| Crystal | Symmetry | System | Theory | Remark | Result |
|---|---|---|---|---|---|
| elemental silver (Ag) | Fm-3m, #225 | nitrogen interstitial, most stable site, N next to 6 Ag, N taken from N2 gas | PBEsol on rescaled r²SCAN geometries | the same calculation in r2SCAN missed its lab check on heats of solution | E_sol (no ZPE) 2.93 eV; energy of dissolution (r2SCAN ZPVE included) 2.92 eV |
| an extra Ru atom in amorphous TeO2 | - | charge +4, Fermi level at mid-gap, mean over cells' lowest sites | r²SCAN+rVV10 on r²SCAN geometries | not checked against measurements; a learned potential made the glass | solution energy referenced to bulk Ru 1.97 eV; solution energy relative to a free Ru atom -4.70 eV |
| cobalt disilicide (CoSi2) | Fm-3m, #225 | V_Si–B complex, B next to 4 Co and 3 Si, including the vacancy's formation, B taken from α-rhombohedral B, removed Si referred to the pure element | RPBE on rescaled r²SCAN geometries | not checked against measurements | E_sol (no ZPE) 1.64 eV |
| NiSi | Pnma | C trapped at a vacancy of Ni, C next to 4 Si and 1 Ni, including the vacancy's formation, C taken from CH4 with release of H2, removed Ni referred to the pure element | r²SCAN+rVV10 on rescaled r²SCAN geometries | not checked against measurements | E_sol (no ZPE) 4.61 eV; energy of dissolution (r2SCAN ZPVE included) 4.06 eV |
| Mo2N | I41/amd | interstitial V | PBEsol on r²SCAN geometries | not checked against measurements; the host's order may not be its lowest; the perfect host can distort, which makes this less sure | solution energy of V relative to bulk V 4.86 eV |
| Ta_i in a-SiN:H ([H] = 20 at.%) | - | charge +1, Fermi level at mid-gap, mean over cells' lowest sites | HSE06 on r²SCAN geometries | not checked against measurements; the glass is a bond-switching model; the glass settled further in some cells | solution energy relative to a free Ta atom -5.89 eV |
| titanium monosilicide (TiSi) | Pnma, #62 | gold-on-silicon substitution | optB86b-vdW on r²SCAN geometries | not checked against measurements | Au impurity formation energy, referenced to bulk Au and bulk Si 1.50 eV |
| Pt_i in a-SiN:H ([H] = 20 at.%) | - | charge 0, mean over cells' lowest sites | PBEsol on r²SCAN geometries | not checked against measurements; the glass is a bond-switching model; the glass settled further in some cells | solution energy referenced to bulk Pt 0.35 eV; solution energy relative to a free Pt atom -6.07 eV |